First-principles data

Ti incorporated on the W sublattice in orthorhombic HfTaW2Si2 (space group Fmm2, orthorhombic) (doped with 25% titanium) was studied in DFT-HSE06, where its near-Fermi-level density of states (DOS, window half-width ≈ 0.4 eV) equals 0.462 states/eV per atom.